First-principles data

[one-shot HSE06 on r²SCAN+rVV10 orbitals and geometries] slab model of the orthorhombic Pca21 HfO2 (111) surface (free-standing, 3 cation layers), polar axis ∥ c, H2O adsorbed on both sides (4 per side per 45 Å² cell), the positive side losing 1 H⁺ per cell to the negative side (remark: not checked against measurements): surface energy per unit area (mean of both faces, relative to the crystal and free H2O at 0 K) = -0.21 J/m², energy with respect to the bulk monoclinic (P21/c) phase and isolated H2O at 0 K = -24.5 meV per cation, bulk energy difference ΔE, parent phase minus monoclinic (P21/c) phase = 71.9 meV per cation, H2O uptake energy per cell with respect to the clean slab (negative values favor uptake) = -8.388 eV
[r²SCAN+rVV10] substrate-free ZrO2 film 5 cation layers thick, cut parallel to the (211) plane of the antipolar Pbca crystal, indices defined for lattice constants 10.1, 5.3, 5.1 Å, nothing adsorbed (remark: not checked against measurements): surface energy per unit area (mean of both faces) = 1.49 J/m², E_rel (reference: bulk monoclinic P21/c) = 443.0 meV per cation, bulk energy difference ΔE, parent phase minus monoclinic (P21/c) phase = 21.0 meV per cation, magnitude of the vacuum-level step across the film = 0.00 eV